r2SCAN+U+rVV10 gives Cs2CaMnBr6 in P-3m1 a nearest neighbours (Mn–Br) of 2.71 Å, a nearest neighbours (Ca–Br) of 2.84 Å and a nearest neighbours (Cs–Br) of 3.82 Å. r2SCAN gives Ag2PbF4 in I41/amd a nearest neighbours (Ag–F) of 2.42 Å and a nearest neighbours (Pb–F) of 2.47 Å.